First-principles data

Compound; Symmetry; System; Theory; Remark; Effective mass of electrons [m0]
GaAlS2Te; Pmm2; +3% shear strain between [100] and [001]; hybrid DFT (HSE06); doubtful; 0.50
SrB2PtO6; R-3; -; DFT (LDA); -; 2.53
zinc-blende BeS; F-43m; +0.75% biaxial strain in the (111) plane; optPBE-vdW; -; 0.38
GaKS2; C2; -; DFT (PBEsol); -; 0.35
MgZnMo2N4; P-3m1; -3.6% uniaxial strain along [0001], other dimensions held; DFT (PBEsol); -; 0.51
Ca2LaLuCu2Se6; Pm; -; MVS; -; 0.52
ordered GaP0.875As0.125; Fmm2; -; MGGAC; doubtful; 0.39
C6H6N2O4S; Cc; at 1.5 GPa; GLLB-SC; doubtful; 6.55